First-principles data

Within DFT-HSE06, rhombohedral Cd2Zn5Te7 (R3m) (-0.5% biaxial strain in the (0001) plane) is found to have a theoretical bandgap energy of 1.78 eV.